Crystal & System & Functional & Result \\
\hline
antipolar orthorhombic (Pbca) Hf0.5Zr0.5O2 with Sc on 6.25% of the cation sites and compensating vacancies on 1.56% of the O sites & clamped to the polar phase's (111) plane at -1% biaxial strain, in its own lowest orientation, one quasi-random Hf15Zr15Sc2O63 cell & r²SCAN+rVV10 & mean Bader charge of Sc 2.11 e; mean Bader charge of Hf 2.72 e; mean Bader charge of Zr 2.69 e; mean Bader charge of O -1.35 e \\
HfO$_2$ (polar orthorhombic Pca2₁) doped with Sc on 6.25% of the cation sublattice and charge-balanced by vacancies on 1.56% of O sites & (001) film, equibiaxial strain +3%, one SQS realization, cell contents Hf$_{30}$Sc$_2$O$_{63}$ & r²SCAN+rVV10 & mean Bader charge of Sc 2.12 e; mean Bader charge of Hf 2.73 e; mean Bader charge of O -1.37 e \\
ZrO$_2$ (polar orthorhombic Pca2₁) doped with Sc on 6.25% of the cation sublattice and charge-balanced by vacancies on 1.56% of O sites & in-plane cell vectors of the polar phase's (111) plane scaled by 0% biaxial strain, own orientation of lowest energy, one special quasi-random Zr$_{30}$Sc$_2$O$_{63}$ cell & r²SCAN+rVV10 & mean Bader charge of Sc 2.12 e; mean Bader charge of Zr 2.69 e; mean Bader charge of O -1.35 e \\